Simulation summary

| Compound | Symmetry | Case | Theory | Result |
|---|---|---|---|---|
| C₁₀H₁₀Br₆IN₂P | No. 12 | at 2 GPa | HSE06+D3 | longest center-to-vertex distance in the Br coordination polyhedron 2.351 Å; change in cell volume -13.09 % |
| tungsten sulfide tetrabromide | No. 2 | - | HSE06+D3 | longest center-to-vertex distance in the Br coordination polyhedron 2.462 Å |
| C₁₆H₄Br₄N₄ | No. 2 | +3.6% biaxial strain parallel to (100) | HSE06+D3 | longest center-to-vertex distance in the Br coordination polyhedron 1.874 Å; (100) out-of-plane strain -3.447 % |
| Tl2PbBr4 | C2/m | -2.4% uniaxial strain along [100] | DFT-HSE06 | longest center-to-vertex distance in the Br coordination polyhedron 3.708 Å; mean transverse strain ε_trans 0.746 % |
| GaHgBr₄ | No. 2 | +1.5% biaxial strain parallel to (001) | HSE06+D3 | longest center-to-vertex distance in the Br coordination polyhedron 2.629 Å; (001) out-of-plane strain -0.698 % |
| Ga2IBr | C2/m | -0.8% biaxial strain in the (001) plane | HSE06+D3 | longest center-to-vertex distance in the Br coordination polyhedron 2.557 Å; (001) out-of-plane strain 0.697 % |
| C₆H₅BrN₂ | No. 2 | at 2 GPa | HSE06+D3 | longest center-to-vertex distance in the Br coordination polyhedron 2.078 Å; change in cell volume -12.62 % |
| Br3F | Cmc21 | at 2 GPa | HSE06+D3 | longest center-to-vertex distance in the Br coordination polyhedron 2.750 Å; change in cell volume -18.62 % |